Calculated properties

Within HISS, Au2 Cs1 Rb1 Se4 Te2 [C2, no. 5] is found to have a calculated smallest direct gap of 2.309 eV.